DFT results

monoclinic RbBS3 (P2_1/c), hydrogen interstitial, in the growth that favours it most
functional: r2SCAN with HSE06 band edges
formation energy with Fermi level at valence band top (charge +1): 0.49 eV
formation energy with Fermi level at valence band top (charge 0): 1.31 eV
formation energy with Fermi level at valence band top (charge -1): 2.89 eV

orthorhombic CaPdP2O7 (Imma), small hole polaron
functional: r2SCAN
remark: no self-trapped carrier was found
trapping energy: 0.00 eV

(001) triclinic Ba7Fe(BO3)6 surface (P-1), Ba termination above 3 O, from the bulk band edges
functional: HSE06
ionization potential: 4.66 eV

(12-1) monoclinic BaMgMnF7 surface (P2_1/c), a half layer of F termination above a half layer of F and F, from the bulk band edges
functional: r2SCAN+U
ionization potential: 7.49 eV